Interstitial chromium in tetragonal BaTiO3 (No. 99) was studied in DD-RSH-CAM (remark: the perfect host is probably unstable at 0 K), where its d_min(Cr–O), q = +1 equals 1.95 Å.

Cr on Zn's site in Zn2SnO4 (P4122) (on the 4a site with 6 O neighbours at a mean 2.13 Å) was studied in DD-RSH-CAM (remark: this charge state isn't settled), where its d_min(Cr–O), q = +4 equals 1.86 Å, its off-centre displacement of the Cr atom at charge +4 equals 0.04 Å, its d_min(Cr–O), q = +3 equals 1.86 Å, its off-centre displacement of the Cr atom at charge +3 equals 0.05 Å, its d_min(Cr–O), q = +1 equals 1.98 Å and its off-centre displacement of the Cr atom at charge +1 equals 0.09 Å.